crystal  space group  case  functional  remark  result
(110) Hf2 Mg1 O5 surface  Cmcm, no. 63  top layer 2 O, then O, from the bulk band edges  r2SCAN meta-GGA  -  valence band maximum below the vacuum level 7.0 eV
Cu2ZnSi0.125Ge0.875S4  Pmn21, no. 31  random-alloy phase  r2SCAN meta-GGA  -  mixing energy 0.4 meV/atom; interaction parameter Ω 0.028 eV per shared site; density 4.36 g/cc; relative volume of mixing ΔV_mix/V_Vegard 0.0 %
Mo1 P1 Zr1  P-62m, no. 189  -  r2SCAN meta-GGA  -  average volume per atom 16 Å³ per atom
corundum Al2O3  -  interstitial Sb (Sb_i) diffusion, 1- charge state  HSE06 hybrid DFT  In r2SCAN a form with the displaced host atom further from the guest, or the host further rearranged, lies up to 0.2 eV below the lowest compact form; this method missed its lab check  energy barrier for migration in three dimensions 1.04 eV
(112) O6 Sr2 W1 Zn1 surface  I4/m, no. 87  top layer 2 O, then O  r2SCAN meta-GGA  -  E_surf 1.1 J/m^2
(110) C15 TmAl2 surface  -  top layer TmAl, then Al and, on the other side, top layer Al, then TmAl  r2SCAN meta-GGA  -  avg. surface energy γ_s 1.56 J/m^2; mean tensile surface stress averaged over in-plane directions 0.9 N/m
SnAlCuSe₄  I-4  Pr-on-Cu substitution  r2SCAN+rVV10 with HSE06 band edges  further charges may be stable; 4f levels left out  ε(2+/0) − E_v 0.87 eV; E_c − ε(2+/0) 0.72 eV
In0.875Mo0.125P  F-43m  random alloy  r2SCAN+rVV10  -  mean abs. μ_spin in Mo spheres 0.99 Bohr magnetons
LaYO3  Ibca  (111) surface, ending in 2 O over O, from the bulk band edges  r2SCAN meta-GGA  -  valence band maximum below the vacuum level 5.5 eV
BaxCa1−xWO4 (x = 0.35)  C2/c, no. 15  random-alloy phase  HSE06 hybrid DFT  -  theoretical band gap 5.9 eV
Fe2 Mn1 Ti3  P4/mmm, no. 123  -  r2SCAN meta-GGA  -  μ_Mn 1.38 Bohr magnetons; μ_Fe 0.35 Bohr magnetons
Hf1 O2  Pca21, no. 29  Mg-Ti pair (Mg_Hf–Ti_Hf)  r2SCAN meta-GGA  Mg_Hf–Ti_Hf(-4) may not be converged  binding energy of the complex (positive if bound) for Mg_Hf^2- + Ti_Hf^2- ⇌ (Mg_Hf–Ti_Hf)^4- -0.56 eV